SCAN run on Sn3MoSe4Te4 in P3m1 finished: mean density of states in a window of roughly ±0.4 eV centred on EF = 0.452 states/eV per atom
PET-OMat-S (machine-learned potential) run on MnFeCo3Ni3 in P4mm, ε_[110] = -1%, uniaxial finished: E_strained − E_unstrained = 0.799 meV atom⁻¹, axial stress under uniaxial loading (tensile positive) = -2.372 GPa
optB86b-vdW run on NiCl2 in C2/m (remark: not the ground state) finished: net magnetic moment μ = 0.00 Bohr magnetons per atom
PBEsol run on CuAuRe2O8 in I-4 finished: calculated Eg^dir = 0.776 eV